formula & case & method & remark & apparent barrier along the proposed path, referenced to the gas-phase reactant [eV] \\
\hline
reaction AlH3(N(CH3)3)* → AlH3* + N(CH3)3* on Al-terminated θ-CuAl2(001) precovered with 8.2 Cl per nm² & 1.46 nm² of surface per periodic cell & r2SCAN+rVV10//rev-vdW-DF2 & the same calculation in rev-vdW-DF2 missed its lab check on clean surfaces' barriers; the surface itself rearranges; any barrier to entering the layer is left out; no saddle, and the path may rise further & -0.80 \\
decomposition of surface-bound SiBr4 to surface-bound SiBr3 and bromine adatom on W(110) & - & RPBE//rev-vdW-DF2 & it probably has a faster way to split; no saddle, as the path falls straight to the products; a reactant or product has no intact minimum; further bonds break past the saddle & -1.72 \\
reaction H2* → 2 H* on N-terminated ε-TaN(10-11) & - & rev-vdW-DF2 & this method missed its lab check; it probably has a faster way to split; no saddle, as the path falls straight to the products; a reactant or product has no intact minimum & -0.58 \\
decomposition of surface-bound Al(CH3)Cl2 to surface-bound Al(CH3)Cl and chlorine adatom on Mo(110) & - & optB88-vdW//rev-vdW-DF2 & the same calculation in rev-vdW-DF2 missed its lab check; no saddle, as the path falls straight to the products; a reactant or product has no intact minimum; further bonds break past the saddle & -2.35 \\
reaction Ru(tmm)(CO)3* → Ru(tmm)(CO)2* + CO* on Ru(0001) precovered with 7.5 H per nm² & 1.59 nm² cell, tmm: trimethylenemethane & RPBE//rev-vdW-DF2 & no saddle, as the path falls straight to the products & -0.68 \\
the reaction Al(C2H5)3* → Al(C2H5)2* + C2H5* on Al/Ni-terminated NiAl(110) precovered with 12.8 Al per nm² & 0.94 nm² cell & r2SCAN+rVV10//rev-vdW-DF2 & the same calculation in rev-vdW-DF2 missed its lab check on clean surfaces' barriers; no saddle, as the path falls straight to the products & -1.38 \\
Cl2_ad → 2 Cl_ad step on the Si-terminated IrSi(011) slab (bulk cell with b < a < c) & - & rev-vdW-DF2 & this method missed its lab check; no saddle, as the path falls straight to the products; a reactant or product has no intact minimum & -1.28 \\
dissociation of adsorbed Cl2 into 2 Cl adatoms on the Si-terminated NiSi2(111) surface & - & RPBE//rev-vdW-DF2 & no saddle, as the path falls straight to the products; a reactant or product has no intact minimum & -0.35 \\
the reaction O2* → 2 O* on Al-terminated Al3Ta(110) & - & rev-vdW-DF2 & this method missed its lab check; it probably has a faster way to split; no saddle, as the path falls straight to the products; a reactant or product has no intact minimum & -2.88 \\
the reaction Si2H6* → 2 SiH3* on Co/Si-terminated CoSi2(110) & - & optB88-vdW//rev-vdW-DF2 & the same calculation in rev-vdW-DF2 missed its lab check; it probably has a faster way to split; no saddle was found on the path; a reactant or product has no intact minimum & -0.35 \\
SiBr3Cl* → SiBr2Cl* + Br* on the Si/Ti-terminated C54-TiSi2(131) surface (lattice parameters a < b < c) & - & RPBE//rev-vdW-DF2 & it probably has a faster way to split; no saddle, as the path falls straight to the products; a reactant or product has no intact minimum & -0.06 \\
reaction AlH2(Me-amd)* → AlH(Me-amd)* + H* on Rh(111) & Me-amd: N,N'-dimethylacetamidinate & RPBE//rev-vdW-DF2 & the path may not begin at the reactant's pose; no saddle was found on the path & -2.62 \\
reaction Zn(Me-amd)(C2H5)* → Zn(C2H5)* + Me-amd* on Cu(111) & Me-amd: N,N'-dimethylacetamidinate & rev-vdW-DF2 & this method missed its lab check; no saddle, as the path falls straight to the products; a reactant or product has no intact minimum & -1.86 \\
splitting of Al(C2H5)2Br* into Al(C2H5)Br* and C2H5* on the Al3Ti(110) surface with aluminum as the outermost layer & - & optB88-vdW//rev-vdW-DF2 & the same calculation in rev-vdW-DF2 missed its lab check; no saddle, as the path falls straight to the products; a reactant or product has no intact minimum & -1.42 \\
reaction Al(CH3CH(CH2)CH3)2(Cp)* → Al(CH3CH(CH2)CH3)2* + (Cp)* on Al-terminated RuAl(100) & - & RPBE//rev-vdW-DF2 & no saddle, and the path may rise further & 0.16 \\
the reaction O2* → 2 O* on Si-terminated PtSi(011) (axes b < a < c) & - & r2SCAN+rVV10//rev-vdW-DF2 & the same calculation in rev-vdW-DF2 missed its lab check; it probably has a faster way to split; no saddle, as the path falls straight to the products; a reactant or product has no intact minimum & -2.77 \\
reaction Al(CH3CH(CH2)CH3)2(CH2CHCH2)* → Al(CH3CH(CH2)CH3)2* + CH2CHCH2* on Al/Co-terminated CoAl(110) & - & RPBE//rev-vdW-DF2 & no saddle, as the path falls straight to the products; the top lies below the separated reactants or products & -0.96 \\
elementary step SiH3OC(CH3)(CHC(CH3)(O))* → SiH2OC(CH3)(CHC(CH3)(O))* + H* over the Ir(111) slab & - & rev-vdW-DF2 & this method missed its lab check; the barrier may be far too high, as the path may not begin at the reactant's lowest pose; it probably has a faster way to split; no saddle was found on the path; further bonds break past the saddle & -0.90 \\
the reaction Al(CH3CH(CH2)CH3)3* → Al(CH3CH(CH2)CH3)2* + CH3CH(CH2)CH3* on Al/Ir-terminated IrAl(110) & - & RPBE//rev-vdW-DF2 & no saddle, as the path falls straight to the products; the top lies below the separated reactants or products & 0.19 \\
the reaction I2* → 2 I* on Ru/Si-terminated CsCl-type RuSi(110) & - & RPBE//rev-vdW-DF2 & no saddle, as the path falls straight to the products; a reactant or product has no intact minimum & -1.09 \\
the reaction CH3I* → CH3* + I* on Hf/N-terminated HfN(100) & - & RPBE//rev-vdW-DF2 & no saddle, as the path falls straight to the products; a reactant or product has no intact minimum & -0.17 \\
elementary step SiH3OC(CH3)(CHC(CH3)(O))* → SiH2OC(CH3)(CHC(CH3)(O))* + H* over the Ni(111) slab & - & RPBE//rev-vdW-DF2 & it probably has a faster way to split; no saddle was found on the path; further bonds break past the saddle & 0.14 \\
the reaction I2* → 2 I* on Co(0001) & - & r2SCAN+rVV10//rev-vdW-DF2 & the same calculation in rev-vdW-DF2 missed its lab check; no saddle, as the path falls straight to the products; a reactant or product has no intact minimum & -1.62 \\
the reaction O2* → 2 O* on Si-terminated tetragonal WSi2(112) & - & RPBE//rev-vdW-DF2 & it probably has a faster way to split; no saddle, as the path falls straight to the products; a reactant or product has no intact minimum & -2.24 \\